Calculations on the gas-phase dissociation Mo(CO)5(CNMe) → Mo(CO)5 + CNMe (CNMe: methyl isocyanide) with PBE0-D3(BJ)//ωB97X-D3(BJ) (remark: not checked against measurements) yield a bond dissociation energy at 0 K of 1.93 eV. Calculations on Ruddlesden-Popper-type Ca4Sn3O10 (stress-free, space group P21/c, the ideal Ruddlesden-Popper cell's axes a ≤ b, single domain at 0 K and fixed strain) with GGA-PBEsol (remark: not checked against measurements; the Ruddlesden-Popper cell can't hold tilts that may lower it) yield a dielectric constant along c between fields of ±1 MV/cm of 16.6, an induced polarization along c at 1 MV/cm of 1.38 μC cm⁻² and a volumetric capacitive energy density at 1 MV cm⁻¹ along c of 0.69 J/cm³. With r2SCAN+rVV10, we obtain for the band of the twist of CH2 bonded to two C (mixed with the wag of CH2 bonded to C and Si; one mode per cell) at the reacting site after the step O-H* + Si(nPr)(OMe)3 → O-Si(nPr)(OMe)2* + MeOH on α-cristobalite SiO2(101) with a single-silanol density of 4.9 nm⁻² (lateral cell size 1.6 nm²) (remark: such values missed their lab check in r2SCAN+rVV10; the product may have lower forms) a harmonic frequency of 1321 cm-1. With PBEsol + Boltzmann transport with a constant relaxation time, we obtain for Hg (P6/mmm) (r2SCAN structure) (remark: the same calculation in r2SCAN missed its lab check on Hall coefficients for a constant mean free path; the lattice has imaginary phonons at 295 K in one or more functionals) a low-field Hall coefficient R0 for H ∥ a at T = 295 K of -6.41 ×10⁻¹⁰ m³/C, an ordinary Hall resistivity per unit field ρH/B at 295 K for weak B along c (negative for electron-like conduction) of -6.17 ×10⁻¹⁰ m³/C and a directional mean of the ordinary Hall coefficient for ωcτ ≪ 1 at 295 K (RH < 0 for electrons) of -6.33 ×10⁻¹⁰ m³/C. With r²SCAN, we obtain for Y_Hf point defect in a-HfO2 sandwiched by Ru(0001) contacts (2.7 Å from the terminating plane of the electrode at interface 1, local bonding 5 O + 3 Ru, density per area 10.5×10¹³ cm⁻²) (remark: one site in one model) a Bader electron transfer from the defect to the electrode of -0.32, a distance from the Y atom to its nearest bonded neighbour, O of 2.16 Å and an atoms-in-molecules (AIM) net charge on the yttrium atom of 2.17 e. With CCSD(T)//ωB97X-D3(BJ), we obtain for the abstraction WF6(g) + SiH3(g) → WF5(g) + SiH3F(g) (remark: the same calculation in ωB97M-V missed its lab check on transition metals' reaction enthalpies; strong spin-orbit coupling is left out) an enthalpy of reaction at 298 K of -131.7 kJ/mol. Calculations on the Σ73 (1 1 12)[1-10] symmetric tilt grain boundary in bcc W with PBEsol + Landauer transport (remark: the same calculation in r2SCAN missed its lab check) yield an AR of 0.722 fΩ m², an average probability of electron reflection of 41.0 % and an areal Landauer conductance of 0.5679 ×10¹⁵ S/m². Calculations on CuAu-type LiBi with PBEsol + Boltzmann transport (remark: the same calculation in r2SCAN missed its lab check) yield a phonon-limited electrical resistivity along a at 295 K of 7.50 μΩ-cm, an electrical resistivity due to phonon scattering at 295 K, current along c of 19.3 μΩ-cm and a direction-averaged phonon-limited resistivity at 295 K of 9.42 μΩ-cm. Calculations on an O atom (bonded to 2 In, 1 Ga and 1 Zn at 1.89 to 2.28 Å) in amorphous In-Ga-Zn-O (In:Ga:Zn = 2:1:1) (defect-free quenched configuration #2) with LAK on r2SCAN geometries (remark: such values missed their lab check; a learned potential made the glass) yield a ¹⁷O quadrupolar coupling constant C_Q of -1.89 MHz. Calculations on the gas-phase dissociation GaMe2(iPr) → GaMe(iPr) + CH3 with r2SCAN-D4//ωB97X-D3(BJ) (remark: not checked against measurements) yield a bond dissociation energy at 0 K of 2.94 eV. Calculations on the aqueous conversion of [Ru(HO2)(OH)(H2O)4]²⁺ (octahedral, triplet, ligand bound by 1 O, protonated at O) to [Ru(HO2)(OH)(H2O)4]²⁺ (octahedral, singlet, ligand bound by 1 O, protonated at O) (ligand, in any protonation state: peroxide) with ωB97M-V/SMD//B3LYP-D4 with 12 explicit outer waters and a learned potential's vibrations (remark: not checked against measurements; unsure by about 10 kJ/mol) yield a ΔG° at 25 °C of 22.0 kJ/mol. Calculations on Ru at an Cu site in a-Cu50Ta50 (site average) with r²SCAN (remark: a learned potential made the glass) yield an atoms-in-molecules (AIM) charge on Ru of -1.06 e, a Bader volume of Ru of 17.0 Å³, a magnetic moment of Ru of 0.0 Bohr magnetons and a minimum interatomic distance to Ru of 2.52 Å.